Calculated properties

formula & system & theory & remark & change in conduction band offset at the top electrode relative to the stoichiometric interface [eV] \\
\hline
short-circuited TiN(111)/Hf$_{0.5}$Zr$_{0.5}$O$_{2}$(001)/TiN(111) capacitor with a polar Pca2_1 film and Ti-terminated electrodes & 8 cation layers thick, ordered alloy, rock-salt TiN strained to match the film, abrupt interfaces, single domain, polarization referenced to cubic fluorite, 1/2 extra N per outermost cation at the top interface, polarization pointing toward that interface & TASK on r2SCAN+rVV10 geometries & not checked against measurements; a band edge is near the Fermi level in r2SCAN+rVV10, so carriers may spill into the film; electrons in the film probably pin an interface's barrier; the reference film became distorted at an interface & -0.29 \\